First-principles data

Within GGA-PBEsol, a (100)-oriented YGeS surface (space group I4/mmm) (5.6 Å film) (remark: doubtful) is found to have a density of states N(E) averaged over approximately E_F ± 0.2 eV of 0.486 states/eV per atom.

Within r²SCAN, the (110) surface plane of Ba-Ca-Ag compound Ba2Ca3Ag2 (space group C2/m) (4.2 Å film) is found to have a ⟨d_NN⟩ of 3.126 Å, a film thickness (nucleus to nucleus) of 3.754 Å and a shortest interatomic contact of 3.107 Å.

The (110) surface plane of Ag-Au-Pd-Sn compound AgAuPdSn (space group F-43m) (9.2 Å film) was studied in HSE (remark: doubtful: it includes the strain energy of another functional's geometry), where its E_surf equals 0.72 J/m^2.

Within GGA-PBEsol, Y2ScZr3N6 (yttrium scandium zirconium nitride) (space group C2/m) is found to have a formation energy of -1.95 eV per atom.

Within SCAN+rVV10, Mg2MnBr6 (magnesium manganese bromide) (space group P-31m) is found to have a net spin moment of 0.56 Bohr magnetons per atom.

Within r²SCAN, the (100) surface plane of Cu-Zn-Al compound Cu2ZnAl2 (space group Pmmn) (6.1 Å film) is found to have a ⟨d_NN⟩ of 2.451 Å, a film thickness (nucleus to nucleus) of 4.418 Å and a shortest interatomic contact of 2.416 Å.

Within GGA-PBEsol, the (110) surface of CoB (space group Pnma) (5.2 Å film) is found to have a density of states N(E) averaged over approximately E_F ± 0.2 eV of 0.750 states/eV per atom.

Within r²SCAN, the (001) surface plane of Mo2VO6 (molybdenum vanadium oxide) (space group P4_2/mnm) (4.2 Å film) is found to have an E_surf of 1.71 J/m^2.

Within HSE, a (010)-oriented Ag2GeSTe2 surface (space group Cmc2_1) (3.6 Å film) is found to have a valence band maximum below the vacuum level of 5.75 eV.

K2NaCrH6 (potassium sodium chromium hydride) (space group Fm-3m) was studied in r²SCAN, where its formation energy equals -0.31 eV per atom.

Within HSE, a neutral vacancy on the Pd sublattice (V_Pd) (site 4 of 5) in Pd14InSb (palladium indium antimonide) (space group P4/mmm) (32-atom cell) is found to have a density of states N(E) averaged over approximately E_F ± 0.4 eV of 0.737 states/eV per atom.

Ba2SrCaSe4 (space group P2/m) was studied in HSE, where its computed widest gap in the density of states around E_F equals 2.796 eV and its computed gap between the highest occupied and lowest unoccupied levels equals 2.796 eV.

the La-Ti-Ni compound LaTi7Ni4 (space group Imm2) (far pair) was studied in HSE, where its density of states N(E) averaged over approximately E_F ± 0.4 eV equals 0.930 states/eV per atom.

Within rVV10, a substitutional Ta impurity at the Nb site (Ta_Nb) (6-fold site) in Nb2W2S7Te (space group Cm) (1 in 8) (remark: doubtful: it relaxed to a cell whose proportions differ from the given one's by over 8%) is found to have a density of states N(E) averaged over approximately E_F ± 0.4 eV of 0.520 states/eV per atom.

Si substituting for Ga (site 1 of 2) in MnRu4FeGa2 (space group P4/mmm) (1 in 8) was studied in SevenNet-l3i5 (machine-learned potential), where its substitutional energy equals -0.86 eV.

The (110) surface of TaCo (space group Cmcm) (4.2 Å film) was studied in GGA-PBEsol, where its E_surf equals 2.74 J/m^2.

Within rev-vdW-DF2, a substitutional Bi impurity at the As site (Bi_As) in famatinite-type Cu3AsSe4 (1 in 4) is found to have a density of states N(E) averaged over approximately E_F ± 0.4 eV of 0.530 states/eV per atom.

An isolated sheet of RuSe2 (ruthenium selenide) (space group C2/m) (2 layers) was studied in HSE06+D3, where its computed band gap equals 1.26 eV. Measurements on bulk RuSe2 (Pa-3) find a band gap of 0.9 eV.

The neutral Ir self-interstitial (Ir_i) in IrGe4 (iridium germanide) (space group C2/c) (30-atom cell) was studied in WC (remark: doubtful: the cells may differ in a second way, such as a distortion that only some of them made, so their differences needn't come from the stated change), where its density of states N(E) averaged over approximately E_F ± 0.4 eV equals 0.256 states/eV per atom.

Within WC, a (11-20)-oriented LuTlPo2 surface (space group R-3m) (8.8 Å film) (remark: doubtful: it includes the strain energy of another functional's geometry) is found to have an E_surf of 0.47 J/m^2.

Within HSE, a (10-10)-oriented Sc3As2S surface (space group P-3m1) (9.8 Å film) is found to have a density of states N(E) averaged over approximately E_F ± 0.2 eV of 0.486 states/eV per atom.

A substitutional Mo impurity at the As site (Mo_As) (6-fold site) in alpha-As2Te3 (8.33% Mo) was studied in rMS-RPBEl, where its total spin moment per cell equals 3.001 Bohr magnetons and its largest atomic spin magnetic moment equals 2.176 Bohr magnetons.

Within GGA-PBEsol, Pt4PdS8 (platinum palladium sulfide) (space group R-3m) is found to have a density of states N(E) averaged over approximately E_F ± 0.4 eV of 0.188 states/eV per atom.

Within GGA-PBEsol, Zn2Cd2S3Se (space group Pmm2) is found to have a unit-cell edge length a of 3.992 Å, a b-axis lattice constant of 7.937 Å, a lattice parameter c of 5.720 Å, a ρ of 4.863 g/cm3, a ⟨d_NN⟩ of 2.400 Å and an average distance between Cd and its 4 nearest neighbours of 2.538 Å.